First-principles data

r²SCAN predicts that an O_As-B_Ga pair in gallium arsenide (defect charge of +1) (remark: such values missed their lab check; one k-point can split like atoms by about 0.3 eV) has a mean initial-state As 3d binding energy shift of 2 atoms at 5.0 Å from the defect centre, relative to the pristine crystal of 0.40 eV.